Computed values

Crystal; Symmetry; Functional; Remark; Formation energy [eV per atom]
MgB₂I₈; P3̄m1, No. 164; PBEsol+D3; -; -0.6
BiNbTe₄; P6̄m2, No. 187; PBE; doubtful: it includes the strain energy of another functional's geometry; -0.1